DFT results

r2SCAN meta-GGA run on ruthenium monosilicide (RuSi) (space group #221), chlorine in an interstitial position finished: relaxation volume in a 216-site supercell = 28.1 Å³, shortest defect–Si distance = 2.11 angstrom, Bader net charge of the chlorine atom forming the defect = -1.09 e
r2SCAN+rVV10 run on unsupported (011) nanosheet comprising 8 cationic layers of orthorhombic Pca21-Hf0.5Zr0.5O2, 4 H2O adsorbed for every 37 Å² of each face, alternately stacked Hf and Zr planes, polar direction parallel to c (remark: not checked against measurements; includes the effect of the field from its faces' net charge) finished: excess normal force per unit width per face along the 5.25 Å cell edge (positive in tension) = -1.35 N/m, excess stress per surface transverse to the 5.25 Å cell edge (positive values tensile) = -2.36 N/m, absolute in-plane excess shear stress per surface parallel to the 5.25 Å cell edge = 0.12 N/m
transition-state theory on r2SCAN+rVV10 run on OH-terminated amorphous Al2O3 (7.2 OH nm⁻²), reaction C4H11O3Si* + H* → C4H10 + H2O3Si* at a full inhibitor layer of butyltrihydroxysilane (bound by Si(nBu)(OH)3 + OH* → SiC4H11O3* + H2O; 3.6 per nm²), 1.11 nm² surface unit cell (remark: this method missed its lab check on layers' densities and losses; a higher saddle may lie on the way; one patch of a glass that a learned potential made; the slab has a lower form) finished: log10 of the site-normalised net rate (s⁻¹) at 150 °C, parallel reactions not considered = -9.5, log10 of the site-normalised net rate (s⁻¹) at 250 °C, parallel reactions not considered = -5.3, log10 of the site-normalised net rate (s⁻¹) at 350 °C, parallel reactions not considered = -2.4, log10 of the site-normalised net rate (s⁻¹) at 450 °C, parallel reactions not considered = -0.3
r2SCAN on r2SCAN+rVV10 geometries run on a free-standing (100) film of 6 cation layers cut from antipolar orthorhombic (Pbca) ZrO2, indexed on a 10.1 × 5.3 × 5.1 Å cell, with 1 × (O replaced by 2 F) on each face per 27 Å² cell (remark: not checked against measurements) finished: γ_surf (mean of both faces, relative to the crystal and free HF and H2O at 0 K) = 0.32 J m-2, ΔE vs. bulk m-phase (P21/c) and free HF and H2O at 0 K = 129.7 meV per cation, polymorph energy of the bulk from which the slab was cut, measured from the monoclinic (P21/c) bulk = 39.8 meV per cation, reaction energy relative to the bare film per O replaced by 2 F, consuming HF and releasing H2O (negative if favorable) = -2.597 eV, absolute difference in E_vac between the top and bottom surfaces = 0.00 eV
CCSD(T)//ωB97X-D3(BJ) run on gaseous PtOCl, name: chlorooxoplatinum (remark: not checked against measurements) finished: E(neutral) − E(anion) at the anion's equilibrium geometry = 3.90 eV
r2SCAN + a Boltzmann size-effect model run on LiPt7 (space group #225), (111) single crystal, transport along [10-1], fully diffuse surface scattering (p = 0) (remark: not checked against measurements; its bulk resistivity comes from a calculation that missed its lab check) finished: electrical resistivity at T = 295 K for a square cross-section interconnect line with 5 nm width = 19.4 uOhm cm, electrical resistivity at T = 295 K for a square cross-section interconnect line with 10 nm width = 15.5 uOhm cm, electrical resistivity at T = 295 K for a square cross-section interconnect line with 20 nm width = 13.3 uOhm cm
r2SCAN+rVV10 run on bare CoSi2(111), ending in a Si-Co-Si trilayer, C atom (bonded to 2 H and 2 C) of intact adsorbed CpH, coverage 0.91 per nm² finished: bond length d(C-H) = 1.09 angstrom, internuclear distance of the carbon-carbon bond = 1.55 angstrom, vertical position with respect to the top non-H surface atom prior to adsorption = 2.3 angstrom
optB88-vdW//r2SCAN+rVV10 run on OH-terminated amorphous SiO2 (4.1 OH nm⁻²), reaction WF6 → WF5* + F* (opening one of the surface's Si-O bonds), 1.45 nm² surface unit cell (remark: not checked against measurements; one patch of a glass that a learned potential made; the slab has a lower form) finished: E(adsorbed products) − E(separated reactants) = -1.04 eV
RPBE//r2SCAN+rVV10 run on initially bare Ag(111), after adsorbing 6.9 I per nm², 0.86 nm² cell (remark: a rebuilt layer, which a real surface needn't reach; r2SCAN+rVV10 missed its lab check on level shifts) finished: electronic work function = 5.28 eV, work function change relative to the unmodified surface = 1.02 eV
LAK on r2SCAN geometries run on amorphous multicomponent oxide with In, Ga and Zn cations in a mole ratio of 2:1:1, O atom (bonded to 1 In, 1 Ga and 1 Zn at 1.84 to 2.14 Å), non-defective cell, melt-quench realization 3 (remark: such values missed their lab check; a learned potential made the glass) finished: C_Q(¹⁷O) = -3.34 MHz
r2SCAN meta-GGA run on Na at an Ru site in a-Ru50Ta50, averaged over sites (remark: this method missed its lab check; a learned potential made the glass; only 1 site gave a value; sites were chosen for an easy hop of the host's atom) finished: difference in vacancy-mediated diffusion activation energy from Ru self-diffusion, taken as barrier difference less vacancy binding energy = -1.28 eV
ωB97X-D3(BJ) run on vapor-phase conversion of TaBr5 and SiH2Cl2 into TaHBr4 and SiHBrCl2 by exchange of ligands finished: reacting Ta-Br bond length in reactant 1 = 2.46 angstrom, Mayer's bond order for the reacting tantalum-bromine bond in the first-listed reactant = 1.15, first reactant's Hirshfeld charge on tantalum = 0.48 e, length of the reacting Si–H bond in the second reactant = 1.47 angstrom, Si-H Mayer BO (reacting bond, reactant 2) = 0.94, Hirshfeld charge at the Si center of the second reactant = 0.35 e
transition-state theory on r2SCAN+rVV10 run on OH-terminated amorphous HfO2 (6.7 OH nm⁻²), reaction O-H* + Hf(MeCp)2Me(OMe) → O-Hf(MeCp)2(OMe)* + CH4 (Hf(MeCp)2Me(OMe) = methoxo(methyl)bis(methylcyclopentadienyl)hafnium) at a full inhibitor layer of aniline (bound by aniline + OH* → C6H6N* + H2O; 4.2 per nm²), lateral cell area 1.19 nm², under 10 Pa of gas (remark: not checked against measurements; a surface atom is drawn up, over an unknown barrier; from a constrained structure, not a true saddle; one patch of a glass that a learned potential made; with estimated vibrations) finished: log10 of the forward prefactor in s⁻¹ at 250 °C, with the adsorbed state as the initial state = 10.1, log10[k(250 °C)/s⁻¹] for the adsorbed precursor state reacting = -24.8
r2SCAN with a full core hole run on amorphous multicomponent oxide with In, Ga and Zn cations in a mole ratio of 2:2:1, O atom (of a hydroxyl; neighbours Ga at 1.83 Å (which has 4 O), In at 2.16 Å (6 O); H at 1.004 Å; 1.0 Å from the defect) at interstitial H (charge +1; as a hydroxyl; nearest metals Ga at 2.3 Å, Ga at 2.5 Å, Ga at 2.6 Å, In at 2.7 Å and In at 3.5 Å) (remark: such values missed their lab check; a learned potential made the glass; includes a lasting rearrangement of the glass) finished: O K-edge XANES onset shift (same atom, with defect minus without) = 1.25 eV, O K-edge NEXAFS centroid shift referenced to the same atom without the defect = 1.27 eV
optB88-vdW//rev-vdW-DF2 run on scission of surface-bound Ru(PF3)5 into surface-bound Ru(PF3)4 and PF3 on Ru(0001) predosed with O to 7.5 atoms/nm², 1.59 nm² surface supercell (remark: the same calculation in rev-vdW-DF2 missed its lab check on clean surfaces' barriers) finished: forward activation barrier from the adsorbed reactant = 0.83 eV, transition-state energy referenced to the vapor-phase reactant = -0.17 eV
RPBE//rev-vdW-DF2 run on decomposition of adsorbed CH3NH2 to adsorbed CH3 and adsorbed NH2 on Al/Ni-terminated NiAl(110) (remark: not checked against measurements) finished: energy change of the surface reaction, each species adsorbed on its own = 0.64 eV
DD-r2SCAN run on diamond cubic elemental silicon, complex formed by a substitutional carbon atom and fluorine in an interstitial position, ground-state structure at each charge state q finished: minimum eigenvalue of the elastic dipole tensor P(q = -1), electron chemical potential at the VBM (positive for a defect that expands the host) = -11.7 eV, middle eigenvalue of the elastic dipole tensor, charge state -1, E_F at the valence band maximum (positive for lattice expansion) = -11.0 eV, largest elastic dipole eigenvalue at charge -1, Fermi energy at the valence-band maximum (positive if the lattice expands) = -10.5 eV
RPBE + transition-state theory with r2SCAN vibrations run on Ru2Al3 (space group #139), at stoichiometry (remark: the same calculation in r2SCAN missed its lab check on diffusion in compounds; a lower path may exist; uses lower magnetic states in which it wasn't relaxed) finished: E_a of the formula-unit net-transport diffusivity (not tracer) at 300 °C, ∥ c = 5.53 eV, log10[D_f.u. (cm² s⁻¹)] for net mass transport, not tracer diffusion, at 100 °C, ∥ c = -72.6, log10[D_f.u. (cm² s⁻¹)] for net mass transport, not tracer diffusion, at 300 °C, ∥ c = -46.8, log10[D_f.u. (cm² s⁻¹)] for net mass transport, not tracer diffusion, at 400 °C, ∥ c = -39.6
harmonic transition-state theory on optB88-vdW//rev-vdW-DF2 run on the reaction CHNH2* → CHNH* + H* on Si-terminated IrSi(011) (axes b < a < c) (remark: the same calculation in rev-vdW-DF2 missed its lab check on barriers) finished: log10 of the forward rate constant in s⁻¹ at 200 °C = 4.8, log10 of the forward rate constant in s⁻¹ at 300 °C = 6.3, log10 of the forward rate constant in s⁻¹ at 400 °C = 7.3, lg(k_rev/s⁻¹) at 300 °C, site-normalised, unit coverages = 1.7
r2SCAN with semicore states run on amorphous multicomponent oxide with In, Ga and Zn cations in a mole ratio of 3:1:2, O atom (bonded to 1 In, 1 Ga and 2 Zn at 1.93 to 2.25 Å), non-defective cell, melt-quench realization 6 (remark: such values missed their lab check; a learned potential made the glass) finished: C_Q(¹⁷O) = 1.57 MHz
r2SCAN+rVV10 run on β-Si3N4(0001) substrate with reactive-site densities of 6.0 NH2/nm² and 6.0 NH/nm², reaction N-H* + AlMe2Cl → N-AlMeCl* + CH4 (first ligand exchange), surface cell area 1.50 nm² finished: Bader charge of reacting N (TS) = -1.88 e, Bader charge of reacting H (TS) = 0.34 e, Bader charge of reacting Al (TS) = 2.45 e, Bader charge of reacting C (TS) = -0.59 e
PBEsol on r2SCAN geometries run on tantalum(IV) carbide (TaC) (space group #225), Ru in solid solution, element-rich limits at μ_i = μ_i(pure element) or where a vacancy formation energy reaches zero, other compounds neglected (remark: the same calculation in r2SCAN missed its lab check) finished: activation energy for Ta-vacancy-mediated diffusion at equilibrium under Ta-rich conditions, referenced to the most stable site = 7.96 eV, Ta-rich equilibrium activation enthalpy of diffusion via V_C, with its most stable site as the zero of energy = 5.39 eV, C-rich equilibrium activation enthalpy of diffusion via V_Ta, with its most stable site as the zero of energy = 7.53 eV, activation energy for C-vacancy-mediated diffusion at equilibrium under C-rich conditions, referenced to the most stable site = 6.68 eV
r2SCAN + Boltzmann transport run on flat, uncovered (001) face of MoSi2 in the C11b structure, ending in a layer of Si atoms, as-cut spacing of 1.29 Å from the top layer to the (Mo) layer below, primitive surface cell (remark: this method missed its lab check on pure metals) finished: diffusivity of surface scattering, 1 - p (0 if perfectly specular) = 0.000, Δρ·d per surface, thick-film limit = 0.01 μΩ cm nm, complement of the specularity parameter, 1 - p, before structural relaxation (0 for specular scattering) = 0.000, dρ/d(1/t) per surface in the thick-film limit for specularity parameter p = 0 = 62.46 μΩ cm nm
r2SCAN with a full core hole run on a-InGaZnO4 cooled at a rate of 270 × 10¹² K/s, O atom (of a hydroxyl; neighbours Zn at 2.08 Å (which has 5 O), Zn at 2.11 Å (4 O), In at 2.19 Å (5 O); H at 0.975 Å; 0.98 Å from the defect) at interstitial H (charge +1; as a hydroxyl; nearest metals Zn at 2.5 Å, Zn at 2.5 Å, In at 2.7 Å, Ga at 3.0 Å and Ga at 3.0 Å), 1 eV broadening, energies calibrated against the measured ZnO peak (remark: such values missed their lab check; a learned potential made the glass) finished: photon energy at which the O K-edge absorption cross section first reaches 0.25 Mb = 533.74 eV, centroid energy of the O K-edge absorption spectrum between 528 and 548 eV = 539.19 eV, photon energy of the 1st of 3 absorption maxima at the oxygen K edge = 536.1 eV, E_peak (O K-edge XAS, 2nd of 3 peaks) = 539.3 eV, photon energy at the 3rd of 3 O K-edge absorption maxima = 542.3 eV
transition-state theory on r2SCAN+rVV10 run on pristine TiN(100), bis(ethylcyclopentadienyl)ruthenium adsorbed on a full inhibitor layer of butanal (bound by butanal → C4H7O* + ½ H2; 5.6 per nm²), lateral cell area 1.78 nm², under 10 Pa of gas (remark: not checked against measurements; with estimated vibrations) finished: log10(equilibrium coverage) of the molecularly adsorbed species at 250 °C, as a fraction of sites and with reactions neglected = -7.2
HISS run on fluorine substituting for oxygen in amorphous indium gallium zinc oxide (In:Ga:Zn = 1:2:1), O position with first-shell Ga at 1.84, 1.87 Å and Zn at 2.33 Å in the undefected host, E_F at the CB minimum, (1/2)F2 and (1/2)O2 as energy references (remark: a learned potential made the glass; not checked against measurements; one site in one model; includes a lasting rearrangement of the glass) finished: formation energy of the defect in the -1 charge state = 0.15 eV
r2SCAN meta-GGA run on layered hexagonal GaN co-doped with 4.17 cat% Zn and 4.17 cat% Si, held flat, zero external stress, random alloy modelled by one Ga44Zn2Si2N48 SQS (remark: not checked against measurements) finished: total energy relative to the wurtzite structure = 492.1 meV per formula unit
r2SCAN-D4/SMD//B3LYP-D4 run on the aqueous cleavage of the Si-Si bond of Si(OH)3-SiH3 (a cluster model of silicon) by HF, 3 further explicit waters, etchant at 1 mol/L, associative path (remark: this method missed its lab check) finished: free energy of activation ΔG_act (25 °C, max. rise from reactants or any prior minimum) = 67.6 kJ mol⁻¹, log10 of the reaction rate per bond in 1/s from the Eyring equation at 25 °C with 1 M etchant = 0.9
PBE0-D3(BJ)/SMD//B3LYP-D4 run on OH⁻-mediated Ge–Si bond scission in the SiGe model cluster Ge(GeH3)(SiH3)(OH)-SiH3 in water, associative pathway, 3 additional explicit waters, etchant concentration 1 mol/L (remark: this method missed its lab check) finished: Gibbs free energy of the reactant complex relative to the separated reactants at 25 °C = 7.6 kJ mol⁻¹, Gibbs free energy of the first transition state (Ge-O bond formation and H transfer) relative to the separated reactants at 25 °C = 35.7 kJ mol⁻¹, relative Gibbs energy of intermediate 1 (adduct, 25 °C, separated reactants = 0) = 35.1 kJ mol⁻¹, ΔG of the second intermediate vs. separated reactants (bond broken, new group bound to the center, 25 °C) = 79.6 kJ mol⁻¹, ΔG(TS3, H transfer) vs. separated reactants at 25 °C = 87.1 kJ mol⁻¹, Gibbs free energy of the product complex relative to the separated reactants at 25 °C = 17.0 kJ mol⁻¹
HSE06 hybrid DFT run on Si dangling bond (backed by one Ge, one O and one Si) with As in place of the Si near the interface of HfO2/SiO2 on Si0.75Ge0.25(001) strained to Si, 0.6 Å from interface 1 into the Si0.75Ge0.25, whose upper (001) face abuts SiO2 (remark: one site in one model) finished: spin-only total magnetic moment of the supercell, charge state 0 = 0.00 Bohr magnetons, nearest-neighbor distance of the As atom, to O, charge state 0 = 1.828 angstrom, intrinsic atomic orbital charge, As atom, q = 0 = 0.40 e
rev-vdW-DF2 run on Al(N(CH3)2)2Cp adsorbed on Al-terminated γ-TiAl(110) finished: change in zero-point vibrational energy (ZPVE) upon adsorption = 0.08 eV, sum of net atomic Bader charges over the adsorbate = -1.13 e, work function shift on adsorption at 1 adsorbate per 1.83 nm² = -0.58 eV, highest harmonic vibrational frequency of the adsorbate = 3161 cm^-1
r2SCAN+rVV10 run on polar orthorhombic (Pca21) Hf0.5Zr0.5O2 with Al on 12.5% of the cation sites and Nb on 12.5% of the cation sites, stress-free, one quasi-random Hf12Zr12Al4Nb4O64 cell, single domain, axis 1 the long one and 3 along the polarization as counted from fluorite (remark: not checked against measurements; functionals disagree widely) finished: d33,f piezo coefficient of a clamped thin film (c-axis direction) = -6.14 pm/V